Calculated properties

[DFT (r2SCAN)] Nb2VPt (P42/mmc, tetragonal): size of the spin moment per vanadium atom with spin-orbit interaction included = 1.54 Bohr magnetons
[r²SCAN+rVV10] Ag6ReCl12 (R-3, rhombohedral): size of the spin moment per rhenium atom with spin-orbit interaction included = 1.31 Bohr magnetons, net spin magnetisation including spin-orbit coupling = 1.02 μB per formula unit
[r²SCAN+U] Ca2LaUO6 (Pc, monoclinic): size of the spin moment per uranium atom with spin-orbit interaction included = 0.82 Bohr magnetons, net spin magnetisation including spin-orbit coupling = 0.95 μB per formula unit
[DFT (r2SCAN)] Co8Rh2Pt (C2/m): size of the spin moment per cobalt atom with spin-orbit interaction included = 2.08 Bohr magnetons, size of the spin moment per rhodium atom with spin-orbit interaction included = 0.87 Bohr magnetons, size of the spin moment per platinum atom with spin-orbit interaction included = 0.40 Bohr magnetons, net spin magnetisation including spin-orbit coupling = 17.76 μB per formula unit
[r²SCAN+rVV10] Mn2TaTe3 (P21/m): size of the spin moment per tantalum atom with spin-orbit interaction included = 0.73 Bohr magnetons
[DFT (r2SCAN)] Ag2PuF6 (Immm, orthorhombic): size of the spin moment per plutonium atom with spin-orbit interaction included = 3.41 Bohr magnetons
[r²SCAN+U] CsPbNiF6 (P312, trigonal): size of the spin moment per lead atom with spin-orbit interaction included = 0.17 Bohr magnetons, size of the spin moment per nickel atom with spin-orbit interaction included = 1.78 Bohr magnetons
[DFT (r2SCAN)] Cs2TlPdF6 (Fm-3m, cubic): size of the spin moment per palladium atom with spin-orbit interaction included = 0.69 Bohr magnetons, net spin magnetisation including spin-orbit coupling = 1.00 μB per formula unit